When rhombohedral Ca2PdSe (R-3m, No. 166) is calculated with MACE-MPA-0 (machine-learned potential), the shear modulus (Hill average) is 22.32 GPa, the Young's modulus (Hill average) is 57.03 GPa, the elastic constant C11 is 71.37 GPa, the elastic constant C12 is 23.85 GPa, the elastic constant C13 is 32.17 GPa and the elastic constant C33 is 65.84 GPa. We ran GGA-PBEsol on Mn3Co (Pm-3m) (remark: doubtful) and found that its volume is 10.2 Å³/atom. When tetragonal Ba2Mg2P2O (I4/mmm, No. 139) is calculated with MACE-MPA-0 (machine-learned potential), the lowest optical phonon at the zone centre (negative if imaginary) is 74.14 cm⁻¹. We ran HSE on monoclinic Sn2GeSi (Cm, No. 8) and found that its density of states within about 0.2 eV of the Fermi level is 0.325 states/eV per atom. When ZnB2O4 (C2/c) is calculated with r²SCAN, the volume is 8.0 Å³/atom. We ran r²SCAN on monoclinic Sc4TiVNi6 (C2/m, No. 12) (P = 15 GPa) and found that its volume is 13.4 Å³/atom. When tetragonal In3Ga2Al2Sb7 (I-4m2, No. 119) is calculated with TPSS (remark: doubtful: it includes the strain energy of another functional's geometry), the energy of formation is -0.08 eV/atom. When cubic MgRh2Si (Fm-3m, No. 225) is calculated with HSE, the calculated band gap is 0.00 eV. We ran r2SCAN+rVV10 on hexagonal SrCo2Al3 (P6/mmm, No. 191) and found that its energy of formation is -0.17 eV/atom. When hexagonal MoPd3 (P63/mmc, No. 194) is calculated with SOGGA11, the volume is 15.1 Å³/atom. We ran r2SCAN+D3(BJ)-ATM on monoclinic Cs2KLa3Te6 (C2/m, No. 12) (remark: doubtful: it includes the strain energy of another functional's geometry) and found that its energy of formation is -1.75 eV/atom. We ran HSE on TiPtIn (P63/mmc) and found that its bulk modulus is 160 GPa. When Sr2Pd3 (Immm) is calculated with r²SCAN, the energy of formation is -0.63 eV/atom. When Ba2RuSnO6 (P4/mmm) is calculated with GGA-PBEsol, the density of states within about 0.2 eV of the Fermi level is 0.432 states/eV per atom, the shear modulus (Hill average) is 92.73 GPa, the Young's modulus (Hill average) is 233.2 GPa, the elastic constant C11 is 283.6 GPa, the elastic constant C12 is 111.1 GPa and the elastic constant C13 is 90.87 GPa. We ran HSE on Ag2Al2SSe3 (C2) (+2.4% uniaxial strain along [100]) and found that its calculated smallest direct gap is 2.461 eV. When chalcopyrite silver aluminum selenide is calculated with GGA-PBEsol, the elastic constant C44 is 23.05 GPa, the Poisson's ratio (Hill average) is 0.366, the longitudinal speed of sound in a polycrystal is 4.139 km/s, the transverse speed of sound in a polycrystal is 1.904 km/s and the elastic Debye temperature is 221.2 K. When rhombohedral PtN2O2 (R-3m, No. 166) is calculated with SevenNet-l3i5+D3(BJ) (machine-learned potential), the energy of formation is -0.20 eV/atom. We ran HSE06+D3(BJ) on orthorhombic copper metasilicate (Pmma, No. 51) (remark: not the ground state; without LO-TO splitting) and found that its top optical phonon is 1120 cm-1. When cubic Fr2KLuI6 (Fm-3m, No. 225) is calculated with SCAN (remark: doubtful: it includes the strain energy of another functional's geometry), the energy of formation is -1.78 eV/atom. We ran DD-RSH-CAM on monoclinic POFCl2 (P21/c, No. 14) (P = 2 GPa) and found that its calculated smallest direct gap is 9.844 eV. We ran PBEsol+D3(BJ) on monoclinic CdPSeS2 (C2/m, No. 12) and found that its volume is 21.4 Å³/atom. We ran HISS on L12 AuNi3 (constrained to the AuCu3 lattice) (remark: without LO-TO splitting) and found that its top optical phonon is 230 cm-1. When SrAuIn2Ge (I4mm) (+0.5% uniaxial strain along [110]) is calculated with HSE03, the density of states within about 0.2 eV of the Fermi level is 0.233 states/eV per atom, the energy relative to the unstrained cell is 0.135 meV/atom and the uniaxial stress, positive in tension is 0.364 GPa. When wurtzite beryllium telluride (+0.75% (11-20) biaxial strain) is calculated with GFN1-xTB (tight binding), the volume is 21.7 Å³/atom. When trigonal Ba3HfSnPbO9 (P3m1, No. 156) (constrained to the Ba3HfTiSnO9 lattice) is calculated with r²SCAN, the lowest optical phonon at the zone centre (negative if imaginary) is 84.01 cm⁻¹, the mean electronic relative permittivity is 4.450, the long-wavelength refractive index (mean over directions) is 2.110 and the birefringence (extraordinary less ordinary index) is -0.005. We ran rVV10 on CrGa2Se4 (P-3m1) and found that its volume is 24.5 Å³/atom. We ran rVV10 on I8BrCl3 (P1) (-1.5% biaxial strain in the (100) plane) and found that its volume is 38.4 Å³/atom. We ran HSE on Y3Hg2Ga (P4/mmm) and found that its volume is 24.7 Å³/atom. When tetragonal La2InAl (P4/mmm, No. 123) is calculated with GGA-PBEsol (remark: without LO-TO splitting), the top optical phonon is 199 cm-1. When rhombohedral Cd2Zn3O5 (R3m, No. 160) is calculated with GGA-PBEsol (remark: without LO-TO splitting), the top optical phonon is 565 cm-1. We ran HSE on orthorhombic Hf2PtAl3 (Cmmm, No. 65) and found that its calculated band gap is 0.00 eV. When tetragonal NaGaSiO4 (I-4, No. 82) is calculated with GGA-PBEsol, the shear modulus (Hill average) is 26.85 GPa, the Young's modulus (Hill average) is 68.82 GPa, the elastic constant C11 is 95.20 GPa, the elastic constant C12 is 31.55 GPa and the elastic constant C13 is 42.12 GPa.